{"compound": "oxygen interstitial (O_i) in amorphous InGaZnO4", "system": "at a site where it rests at charge 0 as a peroxide ion, with O bonded to Ga at 1.91 Å, Ga at 2.08 Å, and O bonded to Zn at 2.00 Å, In at 2.17 Å", "method": "HSE06", "remark": "a learned potential made the glass; not checked against measurements, and a related check on crystals missed; the RPA puts such levels lower in energy; one site in one model; includes a lasting rearrangement of the glass", "(0/2-) transition level below the conduction band [eV]": 1.02}